Calculated properties

α-cristobalite SiO2(101) with 4.9 NH2 per nm², etch step (*O)SiF3 + HF(g) + H2O(g) → *OH + H2O(g) + SiF4(g) (HF breaking the last Si-O back bond, with H2O as the proton's relay; once the site has reacted with 2 HF), 1.63 nm² cell by HSE06-D3(BJ)//r2SCAN+rVV10 with a CCSD(T) cluster correction (remark: r2SCAN+rVV10 missed its lab check on barriers; a better way to the gas may need less; a higher saddle may lie on the way; a lower path may exist; a proton is already shared or passed in the adsorbed state; the saddle covers only a later part of the step; the surface is metastable, as it has a lower form) → overall barrier (largest rise from any state to a later one, desorption included) 1.20 eV
a parallel bilayer of WSi2N4 in AbBcBbA BcCaCcB stacking, at +2% biaxial strain, sites lettered from the bottom, anions in capitals by rev-vdW-DF2 with spin-orbit coupling (remark: not checked against measurements) → theoretical band gap 1.39 eV
a-Ga-Zn-O (cation ratio Ga:Zn = 1:5), O atom (bonded to 4 Zn at 1.93 to 2.12 Å), defect-free, melt-quenched sample 5 by LAK on r2SCAN geometries (remark: such values missed their lab check; a learned potential made the glass) → quadrupole coupling C_Q of ¹⁷O 2.02 MHz
O_N defect near the Al2O3-on-GaN(0001) interface, 3.5 Å into the GaN from interface 2, the N face, (000-1), of GaN against Al2O3, at a site bonded to 4 Ga, Fermi level at the VBM of GaN, against O2 molecules and N2 molecules by HISS (remark: one site in one model; not checked against measurements) → formation energy (charge +1) -4.65 eV
reaction AlCpI2* → AlI2* + (Cp)* on Al/Rh-terminated RhAl(110) by harmonic transition-state theory on RPBE//rev-vdW-DF2 (remark: the barrier may be far too high, as the path may not begin at the reactant's lowest pose; only an estimate, as no saddle converged) → log10 of the reaction probability per collision from the gas (300 °C) -0.9
the reaction Ti(CH3CH(CH3)O)3(CH3C(CH3)O)* → Ti(CH3CH(CH3)O)3* + CH3C(CH3)O* on Si/Ti-terminated Ti5Si3(0001) by optB88-vdW//rev-vdW-DF2 (remark: the same calculation in rev-vdW-DF2 missed its lab check; the program warned about an electronic state) → activation barrier from the adsorbed reactant 0.30 eV
reactant complex of the gas-phase reaction Si(CH3)3(NHSi(CH3)3) + Si(NH2)(OSiH3)3 → Si(CH3)3(NH2) + Si(CH3)3(NHSi(OSiH3)3), singlet; second reactant: a molecular model of an amino group on oxide; surface modeled: silicon oxynitride by r2SCAN-D4//ωB97X-D3(BJ) (remark: not checked against measurements) → enthalpy at 298 K relative to the separated reactants -31.4 kJ/mol
splitting of surface-bound AlH2(N(CH3)2) into surface-bound AlH2 and N(CH3)2 fragments on the Al-terminated (10-11) face of Ni2Al3 by optB88-vdW//rev-vdW-DF2 (remark: the same calculation in rev-vdW-DF2 missed its lab check; only an estimate, as no saddle converged) → activation barrier from the adsorbed reactant 0.76 eV, energy of the transition state relative to the gas-phase reactant -1.94 eV
diamond-cubic Ge in Fd-3m, Mn on Ge's site, at the measured lattice, charge -1, spin 2, about Cs symmetry, nucleus: Ge with 4 Ge at 2.43 to 2.46 Å, 4.02 Å from the atom with the most spin, mean of 2 alike by PBEsol on HSE06 geometries → net spin on the atom (in its Voronoi cell) 0.017 electrons
silicon (Si), Pt(Si)-Zn(Si) complex, charge -1, spin 1/2, about Cs symmetry, nucleus: Si with 1 Pt at 2.34 Å and 3 Si at 2.35 to 2.36 Å, 2.34 Å from the atom with the most spin by r2SCAN on HSE06 geometries (remark: sensitive to the k-mesh; rough, as it's sensitive to the k-mesh; the isotropic part lacks core polarization) → isotropic ²⁹Si hyperfine coupling a -86.0 MHz, axial ²⁹Si hyperfine coupling b (A∥ = a + 2b) -20.5 MHz
monoclinic hafnium oxide in P2_1/c, Ba(Hf)-Ta(Hf) complex, spin-polarized, total moment 1 μB at charge state 0 and 0 μB at charge state -1, not the lowest-energy structure but a metastable one at charge state -1 by DD-r2SCAN (remark: one charge is never the lowest (negative U); such values missed their lab check) → relaxation energy (charge 0, from the geometry of charge -1) 1.32 eV, Huang Rhys factor (charge 0, from the geometry of charge -1) 54, effective phonon energy (charge 0, along the 0/-1 configuration coordinate) 21 meV, relaxation energy (charge -1, from the geometry of charge 0) 1.70 eV, Huang Rhys factor (charge -1, from the geometry of charge 0) 68, effective phonon energy (charge -1, along the 0/-1 configuration coordinate) 22 meV
O vacancy near the Al2O3/As-terminated GaAs(001) interface, 2.2 Å from the upper As-terminated (001) face of GaAs, interface 1, into amorphous Al2O3, 4 Al bonded by HISS (remark: one site in one model; shallow levels aren't counted; a nearby site is lower; a lower state of another sort isn't counted; includes a wider rearrangement of the stack; a lower structure may be missing) → stable charge with the Fermi level at the VBM of GaAs 2 e, stable charge with the Fermi level at the CBM of GaAs 0.00 e
inward diffusion of S at the Rh(100) surface, 1.7 S atoms/nm², from its most stable site on the surface to that 2.15 to 4.3 Å deep by BEEF-vdW + harmonic transition-state theory on rescaled rev-vdW-DF2 geometries and vibrations (remark: not checked against measurements; the saddle leads to a state with a displaced host atom) → log10 of the rate constant in s⁻¹ (200 °C) -34.6, log10 of the rate constant in s⁻¹ (300 °C) -26.3, log10 of the rate constant in s⁻¹ (400 °C) -20.5
Ni2Si in Pnma, Sb on Ni's site, the lowest of the inequivalent sites, rich limits set by the pure elements or spontaneous vacancies, ignoring other compounds by r2SCAN (remark: not checked against measurements) → solution energy (Ni-rich, Sb from bulk Sb) 4.44 eV, solution energy (Si-rich, Sb from bulk Sb) 3.65 eV
CH3CH(CH3)OH(ad) on an Ir(111) slab preloaded with 3.1 acac ligands per nm², 1.61 nm² cell, acac: acetylacetonate by r2SCAN+rVV10//rev-vdW-DF2 (remark: the same calculation in rev-vdW-DF2 missed its lab check on clean surfaces; the layer has a lower arrangement that the search missed; the search may have missed a lower arrangement of the layer; the clean surface's cell may differ in width; it binds differently on the clean surface) → change in adsorption energy from the clean surface (positive if weaker) 0.29 eV
orthorhombic titanium disilicide (TiSi2) in Fddd, freestanding (010) thin film (t = 0.62 nm), j ∥ [100], 300 K, a < b < c setting, 9 layers of atoms, top and bottom cleaved 0.72 Å beyond the next Ti layer to expose Si, top covered with an ordered array of 4.9 O adatoms per nm² by PBEsol on rescaled r2SCAN geometries (remark: not checked against measurements; very sensitive to the Fermi level) → ballistic conductance per width 1.63 G₀/nm, ballistic conductance per cross-sectional area 0.205 ×10¹⁵ S/m², ratio to the bulk's ballistic conductance per area 0.305, ratio to the bulk's conductivity (at the same constant relaxation time) 0.116, ratio to the clean film's ballistic conductance (along the same crystal direction) 0.407
hydroxylated hexagonal La2O3(0001) with 10.0 × 10¹⁴ OH per cm², band of the O-H stretch of weakly hydrogen-bonded OH bonded to three La (the lower in wavenumber of 2 such; one mode per cell) at the reacting site after the step O-HfCl3* + H2O → O-HfCl2(OH)* + HCl (earlier: HfCl4 binds at O-H and loses Cl as HCl), simulation cell of 1.2 nm² by rev-vdW-DF2 (remark: one of several forms of this termination; the product may have lower forms) → mean length of the stretching bonds 0.981 Å
silicon-rich hydrogenated amorphous silicon nitride (SiN:H) with 13% H (modelled as Si52N56H16), reaction Si-N + HCl → Si-Cl + H-N of one molecule with one Si-N bond, at one 1.75 Å bond picked as typical, with the attacked Si bonded to 1 H and 3 N, and the leaving N to 3 Si at angles of 108° and 133° to the bond by r2SCAN on r2SCAN+rVV10 geometries (remark: barely checked against measurements; the glass is a bond-switching model; probably about 0.2 eV too low, to judge by coupled cluster on molecules; the highest of 2 saddles) → transition-state energy (relative to the free gas and the empty glass) 2.21 eV, activation barrier (from the molecule's lowest state beside the bond) 0.69 eV
α-alumina, Mg(Al)-Mg(Al) complex, charge 0, spin 1, about Ci symmetry, nucleus: O with 3 Al at 1.82 to 1.94 Å and 1 Mg at 1.94 Å, 2.86 Å from the atom with the most spin, mean of 2 alike by r2SCAN on HSE06 geometries → quadrupole coupling eQVzz/h of ¹⁷O 2.51 MHz, net spin on the atom (in its Voronoi cell) 0.039 electrons
Ru replacing Ni at the (111) twin boundary in NiSi with the MnP structure, Γ = 1/1.14 atoms/nm² by RPBE (remark: not checked against measurements; the cut leaves faces that lie above the crystal's plain ones) → Rice-Wang change in the work of separation per solute atom (negative if embrittling) (solute left where the cleavage finds it) 0.87 eV
polar orthorhombic (Pca21) ZrO2 with Ti on 12.5% of the cation sites, 0% biaxially strained (111) film, disorder represented by a single Zr28Ti4O64 SQS, concerted polarization flip, polar and spacer layers exchanging roles by PBEsol (remark: the same calculation in r2SCAN+rVV10 missed its lab check; real films switch at far lower fields) → intrinsic coercive field from the path's steepest slope (forward) 8.2 MV/cm, intrinsic coercive field from the path's steepest slope (backward) 7.9 MV/cm
Hg-substituted GaN (P63mc, Ga-site dopant fraction 2.78%, dopant concentration 1.2×10²¹ cm⁻³), non-SOC calculation, ordered array of neutral impurities, host at its undoped r2SCAN lattice constants by TASK on r2SCAN geometries (remark: not checked against measurements; its carriers are neither clearly free nor bound) → magnetic moment per dopant 1 μB, magnetic moment on Hg 0.08 μB, magnetic moment on Hg's neighbors 0.51 μB
bare Pt(111), ordered monolayer of the alkyne C6H10 (R-C≡CH → RCC* + ½ H2, R = butyl), 3.75 molecules per nm², 1 per cell by rev-vdW-DF2 (remark: this kind of calculation missed its lab check) → monolayer thickness (from the uncoated surface's top atom to the molecules', not counting H) 5.1 Å
extra Ti atom in organosilicate glass (SiCOH) with CH2 as a quarter of its bridges, q = +1 e, Fermi level in mid-gap, arithmetic mean over the global-minimum sites of the cells by HSE06 on r2SCAN geometries (remark: not checked against measurements; the glass is a bond-switching model) → solution energy (against a free Ti atom) -3.00 eV
gaseous SnMe(OMe)3, name: trimethoxo(methyl)tin by binary-encounter-Bethe (BEB) theory on G0W0 levels//ωB97X-D3(BJ) (remark: not checked against measurements) → electron energy at the peak of the ionization cross section 78 eV
gaseous GeF4(SMe2), name: (dimethyl sulfide)tetrafluorogermanium by binary-encounter-Bethe (BEB) theory on G0W0 levels//ωB97X-D3(BJ) (remark: not checked against measurements) → total electron-impact ionization cross section at 100 eV 16.2 Å², total electron-impact ionization cross section at 200 eV 13.8 Å², total electron-impact ionization cross section at 500 eV 8.61 Å², total electron-impact ionization cross section at 1000 eV 5.35 Å²
the gas-phase oxidative addition Ir(C2H4)(acac) + CH4 → IrH(C2H4)(acac)(CH3), acac: acetylacetonate by PW6B95-D3(BJ)//ωB97X-D3(BJ) (remark: the same calculation in ωB97M-V missed its lab check on activation energies) → transition-state enthalpy at 298 K (relative to the separated reactants, singlet path, step 2 of 2) -66.5 kJ/mol
a-In-Zn-O (cation ratio In:Zn = 2:1), In atom (neighbours O at 2.12, 2.13, 2.13 and 2.16 Å; H at 1.78 Å; nearest metal Zn at 3.03 Å; 1.78 Å from the defect) at an O vacancy holding one H (charge -1; as H on metal; the missing O was bonded to 3 In; nearest metals In at 1.9 Å, In at 2.0 Å, In at 2.7 Å, Zn at 3.0 Å and Zn at 3.1 Å) by r2SCAN ΔSCF (remark: not checked against measurements; a learned potential made the glass; it may ionize in a larger cell; metals trap two of the electrons, and in HSE06 such forms are almost never as stable as charge +1; without the cell's charged background, about 0.2 eV higher per unit of positive charge) → core-level In 3d binding-energy shift (relative to its element's mean in the defect-free film) 0.17 eV
the gas-phase dissociation Co(CO)(NO)(py) → Co(CO)(NO) + pyridine, py: pyridine by B2GP-PLYP-D3(BJ)//ωB97X-D3(BJ) (remark: not checked against measurements) → bond dissociation energy at 0 K 0.81 eV
oxidation of the Ge–Ge bond in the Ge model cluster Ge(GeH3)2(OH)-GeH3 by aqueous H2O2, 3 additional explicit water molecules, 1 M etchant, single-step oxidation by r2SCAN-D4/SMD//B3LYP-D4 (remark: this method missed its lab check) → Gibbs energy of the transition state relative to the separated reactants (2 Ge-O bonds form, Ge-Ge breaks and O-O breaks, 25 °C) 110.8 kJ/mol
Nb at the [1-100](11-23) STGB in hcp Ru (tilt axis [1-100], boundary plane (11-23)), solute on the Ru site 1.2 Å away from the interface plane, boundary area of 0.83 nm² per solute atom by r2SCAN (remark: this method missed its lab check) → segregation energy from a substitutional site in bulk Ru (negative if bound) -0.40 eV
Cu(CH3N(CH3)CH2C(CH3)O)* → Cu* + CH3N(CH3)CH2C(CH3)O* on the Al/Cu-terminated θ-CuAl2(101) surface by RPBE//rev-vdW-DF2 (remark: the saddle has no imaginary mode on a rigid slab; the barrier may be too low, as DFT didn't follow the whole path; an earlier saddle may be higher) → activation barrier from the adsorbed reactant 0.47 eV